Within ωB97M-V//r²SCAN+rVV10, the reaction [C7H5O2]* + Ru(tmm)(CO)3 → [C7H5O2]Ru(tmm)(CO)2* + CO (Ru(tmm)(CO)3 = tricarbonyl(trimethylenemethane)ruthenium) at a full inhibitor layer of benzoic acid (bound by PhCOOH + OH* → C7H5O2* + H2O; 0.7 per nm²) on methylated amorphous SiO2 as a model for SiOCH, with 2.8 Si–CH3 nm⁻² and 1.4 OH nm⁻² (supercell area of 1.45 nm²) (remark: not checked against measurements; an unconfirmed saddle; one patch of a glass that a learned potential made; the slab may have a lower form) is found to have a transition-state energy referenced to the reactants at infinite separation of 1.15 eV and an activation barrier from the adsorbed state of 1.81 eV.

The reaction O-H* + RuO4 → O-RuO3(OH)* on amorphous Al2O3 with 7.2 OH/nm² (supercell area of 1.11 nm²) was studied in r²SCAN+rVV10 (remark: this method missed its lab check on barriers; one patch of a glass that a learned potential made; other bonds change too; the slab has a lower form), where its transition-state energy referenced to the reactants at infinite separation equals 0.37 eV.

Within ωB97M-V//r²SCAN+rVV10, the reaction N-H* + Hf(NMe2)4 → N-Hf(NMe2)3* + HNMe2 (Hf(NMe2)4 = tetrakis(dimethylamido)hafnium) at a full inhibitor layer of HCOOH (bound by HCOOH + NH2* → CHO2* + NH3; 4.3 per nm²), less one molecule per cell, on NH2/NH-terminated amorphous Si3N4 (4.3 NH2/nm², 4.3 NH/nm²) (supercell area of 1.16 nm²) (remark: not checked against measurements; an unconfirmed saddle; its edge-sharing tetrahedra may be unusually reactive; one patch of a glass that a learned potential made; the slab has a lower form) is found to have a transition-state energy referenced to the reactants at infinite separation of -0.53 eV, an activation barrier from the adsorbed state of 0.68 eV and an inhibitor-induced shift in transition-state energy (inhibited minus uninhibited surface, each at its best site) of 0.46 eV.

Within optB88-vdW//r²SCAN+rVV10, the reaction [C4H7O]* + Hf(NMe2)4 → NMe2* + [C4H7O]Hf(NMe2)3* (Hf(NMe2)4 = tetrakis(dimethylamido)hafnium) at a full inhibitor layer of butanal (bound by butanal → C4H7O* + ½ H2; 3.8 per nm²) on bare Ru(0001) (1.57 nm² cell) (remark: not checked against measurements; from a constrained structure, not a true saddle) is found to have a transition-state energy referenced to the reactants at infinite separation of 0.57 eV and an activation barrier from the adsorbed state of 1.51 eV.

Within r²SCAN+rVV10, the reaction [S]* + MoF6 → F* + [S]MoF5* at a full inhibitor layer of butanethiol (bound by BuSH → C4H9* + S* + ½ H2; 2.7 per nm²) on pristine W(110) (supercell area of 1.48 nm²) (remark: not checked against measurements; from a constrained structure, not a true saddle) is found to have a transition-state energy referenced to the reactants at infinite separation of -0.96 eV and an activation barrier from the adsorbed state of 1.33 eV.